Calculated properties

Task: estimate the PBEsol result for Cd3HgSeTe3(11-20) surface (R3m) (9.1 Å film).
Answer: surface energy 0.23 J/m^2

Task: estimate the PBEsol result for HgZnSeTe(11-20) surface (P3m1) (8.5 Å film).
Answer: surface energy 0.09 J/m^2